Crystal & Symmetry & Functional & Result \\
\hline
NbPt3 & Pmmn & r2SCAN & mean phonon frequency (Nb) 175 cm-1; mean phonon frequency (Pt) 118 cm-1 \\
CrSbS3 & Pnma, no. 62 & r2SCAN+rVV10 & mean phonon frequency (Cr) 232 cm-1; mean phonon frequency (Sb) 107 cm-1; mean phonon frequency (S) 254 cm-1 \\